Compound & Space group & Case & Method & Remark & Result \\
\hline
zinc-blende AlAs & F-43m & F on As's site, neutral, F relaxed off the site, like an interstitial beside a vacancy, 1e20 defects/cm³ & r2SCAN + T-matrix and Boltzmann transport & this method missed its lab check & mode-averaged phonon-defect scattering rate at 0.5 THz with only the interatomic force constants (IFCs) perturbed 0.049 ns⁻¹; mode-averaged phonon-defect scattering rate at 1 THz with only the interatomic force constants (IFCs) perturbed 1.1 ns⁻¹; mode-averaged phonon-defect scattering rate at 1.5 THz with only the interatomic force constants (IFCs) perturbed 12 ns⁻¹; mode-averaged phonon-defect scattering rate at 2 THz with only the interatomic force constants (IFCs) perturbed 120 ns⁻¹; mode-averaged phonon-defect scattering rate at 3 THz with only the interatomic force constants (IFCs) perturbed 80 ns⁻¹; mode-averaged phonon-defect scattering rate at 4 THz with only the interatomic force constants (IFCs) perturbed 93 ns⁻¹ \\
zincblende zinc selenide & - & Zn-site Be (Be$_{Zn}$), 1 × 10²⁰ neutral defects per cubic centimeter & r2SCAN + T-matrix and Boltzmann transport & this method missed its lab check; a lower structure may have been missed; this charge state may not be the stable one & mode-averaged phonon-defect scattering rate at 0.5 THz with only the interatomic force constants (IFCs) perturbed 0.0098 ns⁻¹; mode-averaged phonon-defect scattering rate at 1 THz with only the interatomic force constants (IFCs) perturbed 0.25 ns⁻¹; mode-averaged phonon-defect scattering rate at 1.5 THz with only the interatomic force constants (IFCs) perturbed 2.3 ns⁻¹; mode-averaged phonon-defect scattering rate at 2 THz with only the interatomic force constants (IFCs) perturbed 14 ns⁻¹; mode-averaged phonon-defect scattering rate at 3 THz with only the interatomic force constants (IFCs) perturbed 41 ns⁻¹ \\
3C-silicon carbide & - & Si-site La (La$_{Si}$), 1 × 10²⁰ cm⁻³ neutral defects, each with 1 unpaired spin & r2SCAN + T-matrix and Boltzmann transport & this method missed its lab check; leaves out scattering by the defect's spin or reorientation & mode-averaged phonon-defect scattering rate at 2 THz with only the interatomic force constants (IFCs) perturbed 1.4 ns⁻¹; mode-averaged phonon-defect scattering rate at 3 THz with only the interatomic force constants (IFCs) perturbed 14 ns⁻¹; mode-averaged phonon-defect scattering rate at 4 THz with only the interatomic force constants (IFCs) perturbed 270 ns⁻¹; mode-averaged phonon-defect scattering rate at 6 THz with only the interatomic force constants (IFCs) perturbed 180 ns⁻¹; mode-averaged phonon-defect scattering rate at 8 THz with only the interatomic force constants (IFCs) perturbed 140 ns⁻¹; mode-averaged phonon-defect scattering rate at 12 THz with only the interatomic force constants (IFCs) perturbed 64 ns⁻¹ \\
wurtzite beryllium oxide & P6$_{3}$mc & O-site P (P$_{O}$), -1 charge state, 1 × 10²⁰ defects per cm³, excluding phonon scattering by free carriers & r2SCAN + T-matrix and Boltzmann transport & this method missed its lab check on dopants that give free carriers; the defect's scattering is probably a little low; the change in the bonds probably reaches beyond the atoms calculated & mode-averaged phonon-defect scattering rate at 3 THz with only the interatomic force constants (IFCs) perturbed 0.63 ns⁻¹; mode-averaged phonon-defect scattering rate at 4 THz with only the interatomic force constants (IFCs) perturbed 2.3 ns⁻¹; mode-averaged phonon-defect scattering rate at 6 THz with only the interatomic force constants (IFCs) perturbed 16 ns⁻¹; mode-averaged phonon-defect scattering rate at 8 THz with only the interatomic force constants (IFCs) perturbed 93 ns⁻¹; mode-averaged phonon-defect scattering rate at 12 THz with only the interatomic force constants (IFCs) perturbed 110 ns⁻¹; mode-averaged phonon-defect scattering rate at 16 THz with only the interatomic force constants (IFCs) perturbed 100 ns⁻¹ \\
B1 magnesium oxide & - & interstitial Zn (Zn$_{i}$), +2 charge state, 1 × 10²⁰ defects per cm³, excluding phonon scattering by free carriers & HSE06 (partly with r2SCAN force constants) + T-matrix and Boltzmann transport & the same calculation in r2SCAN missed its lab check on dopants that give free carriers; the defect's scattering is probably a little low & mode-averaged phonon-defect scattering rate at 2 THz with only the interatomic force constants (IFCs) perturbed 660 ns⁻¹; mode-averaged phonon-defect scattering rate at 3 THz with only the interatomic force constants (IFCs) perturbed 620 ns⁻¹; mode-averaged phonon-defect scattering rate at 4 THz with only the interatomic force constants (IFCs) perturbed 560 ns⁻¹; mode-averaged phonon-defect scattering rate at 6 THz with only the interatomic force constants (IFCs) perturbed 350 ns⁻¹; mode-averaged phonon-defect scattering rate at 8 THz with only the interatomic force constants (IFCs) perturbed 210 ns⁻¹; mode-averaged phonon-defect scattering rate at 12 THz with only the interatomic force constants (IFCs) perturbed 320 ns⁻¹ \\
corundum-type gallium(III) oxide & - & Ga-site Mg (Mg$_{Ga}$), -1 charge state, 1 × 10²⁰ defects per cm³, excluding phonon scattering by free carriers & r2SCAN + T-matrix and Boltzmann transport & this method missed its lab check on dopants that give free carriers; the defect's scattering is probably a little low & mode-averaged phonon-defect scattering rate at 1.5 THz with only the interatomic force constants (IFCs) perturbed 0.043 ns⁻¹; mode-averaged phonon-defect scattering rate at 2 THz with only the interatomic force constants (IFCs) perturbed 0.18 ns⁻¹; mode-averaged phonon-defect scattering rate at 3 THz with only the interatomic force constants (IFCs) perturbed 1.5 ns⁻¹; mode-averaged phonon-defect scattering rate at 4 THz with only the interatomic force constants (IFCs) perturbed 8.9 ns⁻¹; mode-averaged phonon-defect scattering rate at 6 THz with only the interatomic force constants (IFCs) perturbed 10 ns⁻¹; mode-averaged phonon-defect scattering rate at 8 THz with only the interatomic force constants (IFCs) perturbed 32 ns⁻¹ \\
B3 aluminum phosphide & - & Al-site Na (Na$_{Al}$), -2 charge state, 1 × 10²⁰ defects per cm³, excluding phonon scattering by free carriers & HSE06 (partly with r2SCAN force constants) + T-matrix and Boltzmann transport & the same calculation in r2SCAN missed its lab check on dopants that give free carriers; the defect's scattering is probably a little low & mode-averaged phonon-defect scattering rate at 1 THz with only the interatomic force constants (IFCs) perturbed 0.31 ns⁻¹; mode-averaged phonon-defect scattering rate at 1.5 THz with only the interatomic force constants (IFCs) perturbed 2.2 ns⁻¹; mode-averaged phonon-defect scattering rate at 2 THz with only the interatomic force constants (IFCs) perturbed 22 ns⁻¹; mode-averaged phonon-defect scattering rate at 3 THz with only the interatomic force constants (IFCs) perturbed 89 ns⁻¹; mode-averaged phonon-defect scattering rate at 4 THz with only the interatomic force constants (IFCs) perturbed 120 ns⁻¹; mode-averaged phonon-defect scattering rate at 6 THz with only the interatomic force constants (IFCs) perturbed 94 ns⁻¹ \\
diamond cubic silicon & Fd-3m & interstitial Cl (Cl$_{i}$), +1 charge state, 1 × 10²⁰ defects per cm³, excluding phonon scattering by free carriers & r2SCAN + T-matrix and Boltzmann transport & this method missed its lab check on dopants that give free carriers; rough, as an atom is too loosely held to be harmonic & mode-averaged phonon-defect scattering rate at 1 THz with only the interatomic force constants (IFCs) perturbed 0.014 ns⁻¹; mode-averaged phonon-defect scattering rate at 1.5 THz with only the interatomic force constants (IFCs) perturbed 0.093 ns⁻¹; mode-averaged phonon-defect scattering rate at 2 THz with only the interatomic force constants (IFCs) perturbed 0.71 ns⁻¹; mode-averaged phonon-defect scattering rate at 3 THz with only the interatomic force constants (IFCs) perturbed 67 ns⁻¹; mode-averaged phonon-defect scattering rate at 4 THz with only the interatomic force constants (IFCs) perturbed 81 ns⁻¹; mode-averaged phonon-defect scattering rate at 6 THz with only the interatomic force constants (IFCs) perturbed 63 ns⁻¹ \\
wurtzite ZnO & P63mc & P on O's site, charge -1, no free-carrier scattering, 1e20 defects/cm³ & r2SCAN + T-matrix and Boltzmann transport & this method missed its lab check on dopants that give free carriers; the defect's scattering is probably a little low; the change in the bonds probably reaches beyond the atoms calculated & mode-averaged phonon-defect scattering rate at 1.5 THz with only the interatomic force constants (IFCs) perturbed 3.6 ns⁻¹; mode-averaged phonon-defect scattering rate at 2 THz with only the interatomic force constants (IFCs) perturbed 18 ns⁻¹; mode-averaged phonon-defect scattering rate at 3 THz with only the interatomic force constants (IFCs) perturbed 47 ns⁻¹; mode-averaged phonon-defect scattering rate at 4 THz with only the interatomic force constants (IFCs) perturbed 46 ns⁻¹ \\
zinc-blende GaP & F-43m & Cu on Ga's site, charge -2, no free-carrier scattering, 1e20 defects/cm³ & HSE06 (partly with r2SCAN force constants) + T-matrix and Boltzmann transport & the same calculation in r2SCAN missed its lab check on dopants that give free carriers; the defect's scattering is probably a little low; the change in the bonds probably reaches beyond the atoms calculated & mode-averaged phonon-defect scattering rate at 0.5 THz with only the interatomic force constants (IFCs) perturbed 0.0037 ns⁻¹; mode-averaged phonon-defect scattering rate at 1 THz with only the interatomic force constants (IFCs) perturbed 0.064 ns⁻¹; mode-averaged phonon-defect scattering rate at 1.5 THz with only the interatomic force constants (IFCs) perturbed 0.40 ns⁻¹; mode-averaged phonon-defect scattering rate at 2 THz with only the interatomic force constants (IFCs) perturbed 2.1 ns⁻¹; mode-averaged phonon-defect scattering rate at 3 THz with only the interatomic force constants (IFCs) perturbed 27 ns⁻¹ \\
zinc-blende GaAs & F-43m & Ta on Ga's site, neutral, 2 unpaired electrons, 1e20 defects/cm³ & r2SCAN + T-matrix and Boltzmann transport & this method missed its lab check; leaves out scattering by the defect's spin or reorientation & mode-averaged phonon-defect scattering rate at 0.5 THz with only the interatomic force constants (IFCs) perturbed 0.024 ns⁻¹; mode-averaged phonon-defect scattering rate at 1 THz with only the interatomic force constants (IFCs) perturbed 0.46 ns⁻¹; mode-averaged phonon-defect scattering rate at 1.5 THz with only the interatomic force constants (IFCs) perturbed 3.6 ns⁻¹; mode-averaged phonon-defect scattering rate at 2 THz with only the interatomic force constants (IFCs) perturbed 23 ns⁻¹; mode-averaged phonon-defect scattering rate at 3 THz with only the interatomic force constants (IFCs) perturbed 17 ns⁻¹; mode-averaged phonon-defect scattering rate at 4 THz with only the interatomic force constants (IFCs) perturbed 2.7 ns⁻¹ \\
wurtzite gallium nitride & P6$_{3}$mc & Ga-site Sc (Sc$_{Ga}$), 1 × 10²⁰ neutral defects per cubic centimeter & PBEsol (partly with r2SCAN force constants) + T-matrix and Boltzmann transport & the same calculation in r2SCAN missed its lab check; from a small supercell, whose images affect the defect strongly & mode-averaged phonon-defect scattering rate at 1 THz with only the interatomic force constants (IFCs) perturbed 0.071 ns⁻¹; mode-averaged phonon-defect scattering rate at 1.5 THz with only the interatomic force constants (IFCs) perturbed 0.36 ns⁻¹; mode-averaged phonon-defect scattering rate at 2 THz with only the interatomic force constants (IFCs) perturbed 1.2 ns⁻¹; mode-averaged phonon-defect scattering rate at 3 THz with only the interatomic force constants (IFCs) perturbed 7.9 ns⁻¹; mode-averaged phonon-defect scattering rate at 4 THz with only the interatomic force constants (IFCs) perturbed 37 ns⁻¹; mode-averaged phonon-defect scattering rate at 6 THz with only the interatomic force constants (IFCs) perturbed 7.9 ns⁻¹ \\
2H-aluminum nitride & - & interstitial Mg (Mg$_{i}$), +2 charge state, 1 × 10²⁰ defects per cm³, excluding phonon scattering by free carriers & r2SCAN + T-matrix and Boltzmann transport & this method missed its lab check on dopants that give free carriers; the defect's scattering is probably a little low & mode-averaged phonon-defect scattering rate at 2 THz with only the interatomic force constants (IFCs) perturbed 0.19 ns⁻¹; mode-averaged phonon-defect scattering rate at 3 THz with only the interatomic force constants (IFCs) perturbed 1.1 ns⁻¹; mode-averaged phonon-defect scattering rate at 4 THz with only the interatomic force constants (IFCs) perturbed 3.9 ns⁻¹; mode-averaged phonon-defect scattering rate at 6 THz with only the interatomic force constants (IFCs) perturbed 110 ns⁻¹; mode-averaged phonon-defect scattering rate at 8 THz with only the interatomic force constants (IFCs) perturbed 120 ns⁻¹; mode-averaged phonon-defect scattering rate at 12 THz with only the interatomic force constants (IFCs) perturbed 190 ns⁻¹ \\
boron nitride (BN) & F-43m & N-site Si (Si$_{N}$), q = +2, S = 3/2, without phonon–carrier scattering, n$_{def}$ = 1×10²⁰ cm⁻³ & HSE06 (partly with r2SCAN force constants) + T-matrix and Boltzmann transport & the same calculation in r2SCAN missed its lab check on dopants that give free carriers; the defect's scattering is probably a little low; leaves out scattering by the defect's spin or reorientation; from a small supercell, whose images affect the defect strongly & mode-averaged phonon-defect scattering rate at 3 THz with only the interatomic force constants (IFCs) perturbed 0.11 ns⁻¹; mode-averaged phonon-defect scattering rate at 4 THz with only the interatomic force constants (IFCs) perturbed 0.35 ns⁻¹; mode-averaged phonon-defect scattering rate at 6 THz with only the interatomic force constants (IFCs) perturbed 1.9 ns⁻¹; mode-averaged phonon-defect scattering rate at 8 THz with only the interatomic force constants (IFCs) perturbed 6.7 ns⁻¹; mode-averaged phonon-defect scattering rate at 12 THz with only the interatomic force constants (IFCs) perturbed 160 ns⁻¹; mode-averaged phonon-defect scattering rate at 16 THz with only the interatomic force constants (IFCs) perturbed 160 ns⁻¹ \\
cubic boron arsenide & F-43m & interstitial C (C$_{i}$), defect charge +1, spin moment 1 μ$_{B}$, 1×10²⁰ defects per cm³, phonon-electron scattering not included & r2SCAN + T-matrix and Boltzmann transport & this method missed its lab check on dopants that give free carriers; leaves out scattering by the defect's spin or reorientation & mode-averaged phonon-defect scattering rate at 1.5 THz with only the interatomic force constants (IFCs) perturbed 0.68 ns⁻¹; mode-averaged phonon-defect scattering rate at 2 THz with only the interatomic force constants (IFCs) perturbed 2.7 ns⁻¹; mode-averaged phonon-defect scattering rate at 3 THz with only the interatomic force constants (IFCs) perturbed 30 ns⁻¹; mode-averaged phonon-defect scattering rate at 4 THz with only the interatomic force constants (IFCs) perturbed 88 ns⁻¹; mode-averaged phonon-defect scattering rate at 6 THz with only the interatomic force constants (IFCs) perturbed 43 ns⁻¹; mode-averaged phonon-defect scattering rate at 8 THz with only the interatomic force constants (IFCs) perturbed 33 ns⁻¹ \\
carbon (C) & Fd-3m & substitutional Co dopant (Co$_{C}$), +1 charge state, 1 × 10²⁰ defects per cm³, excluding phonon scattering by free carriers & PBEsol (partly with r2SCAN force constants) + T-matrix and Boltzmann transport & the same calculation in r2SCAN missed its lab check on dopants that give free carriers; from a small supercell, whose images affect the defect strongly & mode-averaged phonon-defect scattering rate at 4 THz with only the interatomic force constants (IFCs) perturbed 0.17 ns⁻¹; mode-averaged phonon-defect scattering rate at 6 THz with only the interatomic force constants (IFCs) perturbed 0.90 ns⁻¹; mode-averaged phonon-defect scattering rate at 8 THz with only the interatomic force constants (IFCs) perturbed 3.2 ns⁻¹; mode-averaged phonon-defect scattering rate at 12 THz with only the interatomic force constants (IFCs) perturbed 57 ns⁻¹; mode-averaged phonon-defect scattering rate at 16 THz with only the interatomic force constants (IFCs) perturbed 140 ns⁻¹; mode-averaged phonon-defect scattering rate at 24 THz with only the interatomic force constants (IFCs) perturbed 84 ns⁻¹ \\
alpha-aluminum oxide & - & Al-site Ir (Ir$_{Al}$), 1 × 10²⁰ neutral defects per cubic centimeter & r2SCAN + T-matrix and Boltzmann transport & this method missed its lab check & mode-averaged phonon-defect scattering rate at 2 THz with only the interatomic force constants (IFCs) perturbed 0.35 ns⁻¹; mode-averaged phonon-defect scattering rate at 3 THz with only the interatomic force constants (IFCs) perturbed 1.8 ns⁻¹; mode-averaged phonon-defect scattering rate at 4 THz with only the interatomic force constants (IFCs) perturbed 5.9 ns⁻¹; mode-averaged phonon-defect scattering rate at 6 THz with only the interatomic force constants (IFCs) perturbed 28 ns⁻¹; mode-averaged phonon-defect scattering rate at 8 THz with only the interatomic force constants (IFCs) perturbed 46 ns⁻¹; mode-averaged phonon-defect scattering rate at 12 THz with only the interatomic force constants (IFCs) perturbed 97 ns⁻¹ \\
cubic indium(III) oxide & - & In-site Sn (Sn$_{In}$), In site with S$_{6}$ symmetry, charge state +1, free-carrier scattering neglected, defect concentration 1 × 10²⁰ cm⁻³ & HSE06 (partly with r2SCAN force constants) + T-matrix and Boltzmann transport & the same calculation in r2SCAN missed its lab check on dopants that give free carriers; the defect's scattering is probably a little low & mode-averaged phonon-defect scattering rate at 0.5 THz with only the interatomic force constants (IFCs) perturbed 0.0016 ns⁻¹; mode-averaged phonon-defect scattering rate at 1 THz with only the interatomic force constants (IFCs) perturbed 0.025 ns⁻¹; mode-averaged phonon-defect scattering rate at 1.5 THz with only the interatomic force constants (IFCs) perturbed 0.13 ns⁻¹; mode-averaged phonon-defect scattering rate at 2 THz with only the interatomic force constants (IFCs) perturbed 0.46 ns⁻¹; mode-averaged phonon-defect scattering rate at 3 THz with only the interatomic force constants (IFCs) perturbed 4.9 ns⁻¹; mode-averaged phonon-defect scattering rate at 4 THz with only the interatomic force constants (IFCs) perturbed 15 ns⁻¹ \\
beta-silicon nitride & P6$_{3}$/m & Si-site Nb (Nb$_{Si}$), +1 charge state, 1 × 10²⁰ defects per cm³, excluding phonon scattering by free carriers & PBEsol (partly with r2SCAN force constants) + T-matrix and Boltzmann transport & the same calculation in r2SCAN missed its lab check on dopants that give free carriers; the defect's scattering is probably a little low; this method makes the pure crystal's conductivity far too high & mode-averaged phonon-defect scattering rate at 2 THz with only the interatomic force constants (IFCs) perturbed 1.2 ns⁻¹; mode-averaged phonon-defect scattering rate at 3 THz with only the interatomic force constants (IFCs) perturbed 11 ns⁻¹; mode-averaged phonon-defect scattering rate at 4 THz with only the interatomic force constants (IFCs) perturbed 18 ns⁻¹; mode-averaged phonon-defect scattering rate at 6 THz with only the interatomic force constants (IFCs) perturbed 100 ns⁻¹; mode-averaged phonon-defect scattering rate at 8 THz with only the interatomic force constants (IFCs) perturbed 90 ns⁻¹; mode-averaged phonon-defect scattering rate at 12 THz with only the interatomic force constants (IFCs) perturbed 63 ns⁻¹ \\
indium gallium zinc oxide (ZnInGaO$_{4}$) & R3m & In-site Be (Be$_{In}$), ordered supercell, defect charge -1, Be displaced from the lattice site after relaxation, defect density 1e20 cm^-3, excluding scattering by free carriers & r2SCAN + T-matrix and Boltzmann transport & this method missed its lab check on dopants that give free carriers; the defect's scattering is probably a little low; the real, disordered material conducts heat much less well & mode-averaged phonon-defect scattering rate at 0.5 THz with only the interatomic force constants (IFCs) perturbed 0.018 ns⁻¹; mode-averaged phonon-defect scattering rate at 1 THz with only the interatomic force constants (IFCs) perturbed 0.30 ns⁻¹; mode-averaged phonon-defect scattering rate at 1.5 THz with only the interatomic force constants (IFCs) perturbed 1.6 ns⁻¹; mode-averaged phonon-defect scattering rate at 2 THz with only the interatomic force constants (IFCs) perturbed 7.4 ns⁻¹; mode-averaged phonon-defect scattering rate at 3 THz with only the interatomic force constants (IFCs) perturbed 71 ns⁻¹; mode-averaged phonon-defect scattering rate at 4 THz with only the interatomic force constants (IFCs) perturbed 92 ns⁻¹ \\
c-boron phosphide & - & B-site Mo (Mo$_{B}$), -1 charge state, 1 × 10²⁰ defects per cm³, excluding phonon scattering by free carriers & HSE06 (partly with r2SCAN force constants) + T-matrix and Boltzmann transport & the same calculation in r2SCAN missed its lab check on dopants that give free carriers; from a small supercell, whose images affect the defect strongly & mode-averaged phonon-defect scattering rate at 1.5 THz with only the interatomic force constants (IFCs) perturbed 0.087 ns⁻¹; mode-averaged phonon-defect scattering rate at 2 THz with only the interatomic force constants (IFCs) perturbed 0.28 ns⁻¹; mode-averaged phonon-defect scattering rate at 3 THz with only the interatomic force constants (IFCs) perturbed 1.5 ns⁻¹; mode-averaged phonon-defect scattering rate at 4 THz with only the interatomic force constants (IFCs) perturbed 5.1 ns⁻¹; mode-averaged phonon-defect scattering rate at 6 THz with only the interatomic force constants (IFCs) perturbed 140 ns⁻¹; mode-averaged phonon-defect scattering rate at 8 THz with only the interatomic force constants (IFCs) perturbed 180 ns⁻¹ \\
zincblende indium phosphide & F-43m & In-site Ta (Ta$_{In}$), +2 charge state, 1 × 10²⁰ defects per cm³, excluding phonon scattering by free carriers & r2SCAN + T-matrix and Boltzmann transport & this method missed its lab check on dopants that give free carriers; the defect's scattering is probably a little low & mode-averaged phonon-defect scattering rate at 0.5 THz with only the interatomic force constants (IFCs) perturbed 0.044 ns⁻¹; mode-averaged phonon-defect scattering rate at 1 THz with only the interatomic force constants (IFCs) perturbed 1.4 ns⁻¹; mode-averaged phonon-defect scattering rate at 1.5 THz with only the interatomic force constants (IFCs) perturbed 20 ns⁻¹; mode-averaged phonon-defect scattering rate at 2 THz with only the interatomic force constants (IFCs) perturbed 50 ns⁻¹; mode-averaged phonon-defect scattering rate at 3 THz with only the interatomic force constants (IFCs) perturbed 78 ns⁻¹ \\
zincblende gallium antimonide & - & Ga-site Mg (Mg$_{Ga}$), -1 charge state, 1 × 10²⁰ defects per cm³, excluding phonon scattering by free carriers & r2SCAN + T-matrix and Boltzmann transport & this method missed its lab check on dopants that give free carriers; the defect's scattering is probably a little low & mode-averaged phonon-defect scattering rate at 0.5 THz with only the interatomic force constants (IFCs) perturbed 0.069 ns⁻¹; mode-averaged phonon-defect scattering rate at 1 THz with only the interatomic force constants (IFCs) perturbed 2.1 ns⁻¹; mode-averaged phonon-defect scattering rate at 1.5 THz with only the interatomic force constants (IFCs) perturbed 54 ns⁻¹; mode-averaged phonon-defect scattering rate at 2 THz with only the interatomic force constants (IFCs) perturbed 32 ns⁻¹; mode-averaged phonon-defect scattering rate at 3 THz with only the interatomic force constants (IFCs) perturbed 2.0 ns⁻¹ \\
zincblende Ge$_{0.5}$Si$_{0.5}$ & - & Si-site Pd (Pd$_{Si}$), modeled as ordered, uncharged defects at 1E20/cm³ & r2SCAN + T-matrix and Boltzmann transport & this method missed its lab check; rough, as its electronic state depends on the k-points; the real, disordered material conducts heat much less well; rough, as an atom is too loosely held to be harmonic & mode-averaged phonon-defect scattering rate at 0.5 THz with only the interatomic force constants (IFCs) perturbed 220 ns⁻¹; mode-averaged phonon-defect scattering rate at 1 THz with only the interatomic force constants (IFCs) perturbed 23 ns⁻¹; mode-averaged phonon-defect scattering rate at 1.5 THz with only the interatomic force constants (IFCs) perturbed 55 ns⁻¹; mode-averaged phonon-defect scattering rate at 2 THz with only the interatomic force constants (IFCs) perturbed 120 ns⁻¹; mode-averaged phonon-defect scattering rate at 3 THz with only the interatomic force constants (IFCs) perturbed 97 ns⁻¹; mode-averaged phonon-defect scattering rate at 4 THz with only the interatomic force constants (IFCs) perturbed 89 ns⁻¹ \\
zinc-blende InAs & F-43m & Se on As's site, charge +1, no free-carrier scattering, 1e20 defects/cm³ & HSE06 (partly with r2SCAN force constants) + T-matrix and Boltzmann transport & the same calculation in r2SCAN missed its lab check on dopants that give free carriers; the defect's scattering is probably a little low & mode-averaged phonon-defect scattering rate at 0.5 THz with only the interatomic force constants (IFCs) perturbed 0.0062 ns⁻¹; mode-averaged phonon-defect scattering rate at 1 THz with only the interatomic force constants (IFCs) perturbed 0.33 ns⁻¹; mode-averaged phonon-defect scattering rate at 1.5 THz with only the interatomic force constants (IFCs) perturbed 6.3 ns⁻¹; mode-averaged phonon-defect scattering rate at 2 THz with only the interatomic force constants (IFCs) perturbed 7.5 ns⁻¹ \\
diamond-cubic germanium & - & interstitial P (P$_{i}$), +1 charge state, 1 × 10²⁰ defects per cm³, excluding phonon scattering by free carriers & HSE06 (partly with r2SCAN force constants) + T-matrix and Boltzmann transport & the same calculation in r2SCAN missed its lab check on dopants that give free carriers; from a small supercell, whose images affect the defect strongly & mode-averaged phonon-defect scattering rate at 0.5 THz with only the interatomic force constants (IFCs) perturbed 0.98 ns⁻¹; mode-averaged phonon-defect scattering rate at 1 THz with only the interatomic force constants (IFCs) perturbed 77 ns⁻¹; mode-averaged phonon-defect scattering rate at 1.5 THz with only the interatomic force constants (IFCs) perturbed 71 ns⁻¹; mode-averaged phonon-defect scattering rate at 2 THz with only the interatomic force constants (IFCs) perturbed 88 ns⁻¹; mode-averaged phonon-defect scattering rate at 3 THz with only the interatomic force constants (IFCs) perturbed 73 ns⁻¹; mode-averaged phonon-defect scattering rate at 4 THz with only the interatomic force constants (IFCs) perturbed 37 ns⁻¹ \\